Simulation summary

Crystal	Symmetry	System	Theory	Remark	Result
Al5As3Sb2	R3m	-	PET-MAD-S 1.6 (machine-learned potential)	-	lowest optical phonon at the zone centre (negative if imaginary) 41.82 cm⁻¹
Al₁₁FeLa	#2	neutral missing Al atom (next to 10 Al), 26-atom cell	DFT-PBEsol	-	density of states within about 0.4 eV of the Fermi level 0.451 states/eV per atom
CoPt2Si3	P21/m	-	DFT-HSE06	doubtful: it includes the strain energy of another functional's geometry	formation energy -0.56 eV/atom
GePtS₂Se	#12	P dopant on a S site (2-fold site), 12.5% P	DFT-PBEsol	-	calculated widest gap near the Fermi level 0.440 eV; calculated gap between filled and empty levels 0.000 eV
Hf4TiN5	I4/m	(110) surface, 5.0 Å film	DFT-HSE06	-	work function 2.65 eV
NaO3Cl	P213	Sr substituting for Na, 1 in 8	DFT-PBEsol	-	net spin moment of the cell 1 μB; largest spin moment on one atom 0.071 μB
Cs4N6BrCl	Cmmm	-	PET-MAD-S 1.6 (machine-learned potential)	-	shear modulus (Hill average) 9.20 GPa; Young's modulus (Hill average) 23.34 GPa; highest zone-centre vibration of the computed cell 2119 cm⁻¹; energy of mixing from Cs2N3Br and Cs2N3Cl in the P4/mbm structure 1.417 meV/atom; Poisson's ratio (Hill average) 0.269; longitudinal speed of sound in a polycrystal 2.786 km/s
delta-gallium selenide	-	isolated sheet, 1 layer	r2SCAN+D3(BJ)	-	cleavage energy 0.26 J/m2
Ir2CoNi	I-4m2	(100) surface, 5.4 Å film	DFT-HSE06	-	magnetic moment 0.94 μB/atom
OScTi	#129	-	DFT-r2SCAN	-	lattice constant a 3.159 Å; lattice constant c 7.970 Å
C₃N₄Zr₇	#12	neutral missing Zr atom (site 1 of 4), 42-atom cell	DFT-r2SCAN	-	density of states within about 0.4 eV of the Fermi level 0.232 states/eV per atom
Ag₂AuGa₄Sr	#139	-	DFT-PBEsol	-	formation energy -0.28 eV/atom
HfPt₂Se₈Sn	#10	vanadium dopant on a Hf site, 1 in 4	HSE06+D3(BJ)	-	calculated widest gap near the Fermi level 0.476 eV; largest spin moment on one atom 1.948 μB
S₄SnV	#31	isolated sheet, 1 layer	BEEF-vdW	doubtful: it includes the strain energy of another functional's geometry	formation energy -0.51 eV/atom
Ge₂Zr₃	#127	Nb dopant on a Zr site (4-fold site), 1 in 18	optB88-vdW	doubtful: it includes the strain energy of another functional's geometry	substitution energy 0.52 eV
La4Ag3Au	P4/mmm	-	PET-OMat-S (machine-learned potential)	-	volume 27.9 Å³/atom